DFT results

- diffusion of subsurface N toward the Ru(10-11) surface, 1.5 N atoms/nm², from the lowest-energy site at a depth of 2.15–4.3 Å to the lowest-energy site within 2.15 Å below the surface: r²SCAN+rVV10 + harmonic transition-state theory on rescaled rev-vdW-DF2 geometries and vibrations (remark: the same calculation in rev-vdW-DF2 missed its lab check) log₁₀ rate constant (s⁻¹) at 200 °C -0.6, log₁₀ rate constant (s⁻¹) at 300 °C 1.7, log₁₀ rate constant (s⁻¹) at 400 °C 3.4